DFT results

Ni2Al3 [P-3m1], Cd_Al center, most stable of the symmetry-inequivalent sites by optB86b-vdW on r²SCAN geometries (remark: not checked against measurements) => defect formation energy of dissolved Cd, chemical potentials fixed by bulk Cd and bulk Al 1.42 eV
wurtzite AlN co-doped with Ca (25% of cation sites) and Sn (25% of cation sites), zero external stress, random alloy modelled by one Al24Ca12Sn12N48 SQS by PBEsol (remark: not checked against measurements) => lattice parameter a 3.374 Å, c-axis lattice constant 5.320 Å